With r2SCAN meta-GGA, we obtain for γ-K2CO3 a shortest interatomic distance involving K of 2.622 Å. Calculations on K2GeBr6 in P2_1/c with r2SCAN meta-GGA yield a shortest interatomic distance involving K of 3.351 Å.